- fluorinated α-Al2O3(0001) with 5.1 terminal and 5.1 bridging F per nm², etch step *AlF2 + *O + HF(g) + HF(g) → *AlF2-F + *O-H + HF(g) (HF splitting its H-F bond over AlF2 and O, with a second HF as the proton's relay), 1.37 nm² cell: rev-vdW-DF2//r2SCAN+rVV10 (remark: not checked against measurements) co-adsorption energy of both molecules before reaction (negative if bound) -1.41 eV, reaction energy (from the separated reactants to the separated products, at the best site found) -0.64 eV
- dissociation of adsorbed SiI3OCH3 into adsorbed SiI2OCH3 and adsorbed I on the Si-terminated (021) surface of ZrSi2 (c < a < b setting): rev-vdW-DF2 (remark: not checked against measurements) reaction energy (each species adsorbed separately) -2.01 eV
- h-BN in P6_3/mmc, N_B–H_i, at the measured lattice, charge 0, Cs symmetry, local vibrational mode: the only one, mainly a stretch of N-H: DFT (PBEsol) harmonic wavenumber 3491 cm-1
- Ga2O3 in the amorphous state, Ga atom (bonded to 5 O at 1.86 to 1.97 Å), defect-free, quenched sample 8: HSE06 on r2SCAN geometries (remark: such values missed their lab check; a learned potential made the glass) quadrupole coupling C_Q of ⁷¹Ga -18.8 MHz
- polar o-phase ZrO2 (Pca21, No. 29) with Se at an anion-site fraction of 6.25%, stress-free, Zr32O60Se4 cell, lowest unconstrained path found for polarization reversal in 32 formula units: HSE06 on r2SCAN+rVV10 geometries computed band gap (at the transition state) 3.24 eV
- IrSi in Pnma, dissolved Bi, rich limits set by the pure elements or spontaneous vacancies, ignoring other compounds: PBEsol on r2SCAN geometries (remark: the same calculation in r2SCAN missed its lab check; this route is in doubt) equilibrium activation energy of diffusion by Si vacancies, from its most stable site (Ir-rich) 3.09 eV, equilibrium activation energy of diffusion by Si vacancies, from its most stable site (Si-rich) 4.69 eV
- Fe interstitial close to the Si(001)/Si4O5N2 interface, 0.2 Å into the Si from interface 2, bonded to 1 N + 4 Si at charge +2, bonded to 1 N + 5 Si at charge -1: hybrid DFT (HSE06) (remark: one site in one model; one charge is only metastable) transition level above valence band of Si (+1/0) 1.15 eV, transition level below conduction band of Si (+1/0) -0.03 eV, transition level above valence band of amorphous Si4O5N2 (+1/0) 3.36 eV, transition level below conduction band of amorphous Si4O5N2 (+1/0) 2.64 eV
- O vacancy with added NH near the interface of Al2SiO5 on GaN(0001), 0.8 Å into the amorphous Al2SiO5 from interface 1, the Ga face, (0001), of GaN against Al2SiO5: hybrid DFT (HSE06) (remark: one site in one model; this method missed its lab check) isotropic N-14 hyperfine coupling of the atom with the most spin (charge state +1) 31.0 MHz
- Si, Sn_Si–Cr_i, charge +1, spin 5/2, about C2v symmetry, nucleus: Si with 4 Si at 2.33 to 2.35 Å, 4.8 Å from the atom with the most spin, mean of 2 alike: hybrid DFT (HSE06) (remark: the isotropic part lacks core polarization) isotropic ²⁹Si hyperfine coupling a -3.07 MHz, axial ²⁹Si hyperfine coupling b (A∥ = a + 2b) -0.16 MHz
- TiC in Fm-3m, vacancy-assisted Ge migration, on C's site, paired with a vacancy of C, rich limits set by the pure elements or spontaneous vacancies, ignoring other compounds: PBEsol on r2SCAN geometries (remark: the same calculation in r2SCAN missed its lab check; diffusion in real samples may be far faster) activation energy of diffusion with equilibrium vacancies (Ti-rich) 2.49 eV, activation energy of diffusion with equilibrium vacancies (C-rich) 3.16 eV
- reaction Ni(acac)2* → Ni(CH3C(O)CHC(CH2)O)(acac)* + H* on Ni/Si-terminated NiSi(111) precovered with 5.2 Cl per nm², 1.54 nm² cell, acac: acetylacetonate: harmonic transition-state theory on RPBE//rev-vdW-DF2 (remark: the layer rearranges into a higher form than its reference, and a lower one may exist; the search may have missed a lower arrangement of the layer; may be too fast, as any rise to the separated fragments isn't counted; the reactant is unbound in this method, so this means little) log10 of the forward rate constant in s⁻¹ (200 °C) -1.0, log10 of the forward rate constant in s⁻¹ (300 °C) 1.4, log10 of the forward rate constant in s⁻¹ (400 °C) 3.1
- hydroxylated m-HfO2(-111) with terminal and bridging OH coverages of 2.3 and 2.3 nm⁻², surface Hf atom (bonded to 6 O, and to O of the adsorbate; 1.6 Å below the adsorbate-free surface's top heavy atom) beside the adsorbed product of the step O-Zr(C5H5)(NMe2)2* + H2O → O-Zr(C5H5)(NMe2)(OH)* + HNMe2 (earlier: ZrCp(NMe2)3 binds at O-H and loses NMe2 as HNMe2), coverage 0.76 per nm²: r2SCAN ΔSCF on r2SCAN+rVV10 geometries (remark: its lab check passed, but had no case like this; the product may have lower forms; less sure for a transition metal in a compound) core-level Hf 4f7/2 binding-energy shift (relative to the substrate's own line) 0.16 eV, initial-state part of the Hf 4f7/2 shift (relative to the substrate's own line) 0.04 eV, final-state (screening) part of the Hf 4f7/2 shift (relative to the substrate's own line) 0.12 eV